LDA predicts that ordered SrHf₀.₅Ti₀.₅O₃ (space group Amm2) (remark: doubtful) has a harmonic average of the effective mass of holes over crystal directions of 1.341 m₀.
r²SCAN gives MgB2H8 (space group P42nm) (+1% biaxial strain in the (100) plane) a harmonic average of the effective mass of holes over crystal directions of 1.841 m₀, a strain-induced change in total energy of 0.099 meV atom⁻¹ and an average in-plane normal stress (+ tensile, − compressive) of 0.387 GPa.
GGA-PBEsol gives ordered Ge₀.₂₅Si₀.₇₅O₂ (space group C2/m) a harmonic average of the effective mass of holes over crystal directions of 1.242 m₀.
LDA gives Pb₂AlTaO₆ (space group P4/mmm) a harmonic average of the effective mass of holes over crystal directions of 0.440 m₀, a shear modulus (VRH average) of 116.3 GPa, a Young's modulus E in the Hill approximation of 293.2 GPa, an elastic stiffness constant C11 of 390.8 GPa and an elastic stiffness constant C12 of 117.2 GPa.
GGA-PBE predicts that polar orthorhombic hafnium oxide (space group Pca2₁) (ε_[100] = -1%, uniaxial) has a harmonic average of the effective mass of holes over crystal directions of 1.843 m₀, a strain-induced change in total energy of 1.159 meV atom⁻¹ and a tension-positive uniaxial stress of -3.088 GPa.
GGA-PBE predicts that InAl3N4 (space group P-6m2) has a harmonic average of the effective mass of holes over crystal directions of 0.547 m₀.
GLLB-SC predicts that Ti₂N₂O (space group Cc) has a harmonic average of the effective mass of holes over crystal directions of 1.623 m₀.
GGA-PBEsol gives ordered Mg₀.₅Hg₀.₅S₀.₂₅Te₀.₇₅ (space group Pmm2) a harmonic average of the effective mass of holes over crystal directions of 0.150 m₀.
revPBE+D3(BJ) predicts that cadmium chloride (space group R3̄m) (+1% isotropic strain within the (0001) plane) (remark: doubtful) has a harmonic average of the effective mass of holes over crystal directions of 1.256 m₀.
PBE+D4 gives InGa2AlSe4 (space group P3m1) (+2% biaxial strain in the (0001) plane, other dimensions held) a harmonic average of the effective mass of holes over crystal directions of 0.212 m₀.
PBE+D3(BJ) gives TiSnS₄ (space group P3m1) a harmonic average of the effective mass of holes over crystal directions of 0.754 m₀.
rev-vdW-DF2 gives SnPbO₂ (space group Cmc2₁) (+4.5% isotropic strain within the (001) plane) (remark: doubtful) a harmonic average of the effective mass of holes over crystal directions of 2.099 m₀.